First-principles data

| compound | space group | system | method | result |
|---|---|---|---|---|
| monoclinic ThFe4Al8 | #12 | neutral Fe-on-Al antisite defect (Fe_Al) (14-fold site), calculated in a cell of 26 atoms | r2SCAN | density of states within about 0.4 eV of the Fermi energy 0.508 states/eV per atom; degree of spin polarisation around EF -36.14 %; total spin moment per cell 17.76 μB; maximum site-projected spin moment 2.856 μB |
| rhombohedral Ta4C3 | #160 | - | PBE | density of states within about 0.4 eV of the Fermi energy 0.305 states/eV per atom |
| NbMoS4 | R3m | neutral S vacancy (site 3 of 4), 24-atom cell | PBE+D3(BJ) | density of states within about 0.4 eV of the Fermi energy 0.466 states/eV per atom |
| orthorhombic PtNiGe2 | #31 | - | PBE | density of states within about 0.4 eV of the Fermi energy 0.318 states/eV per atom |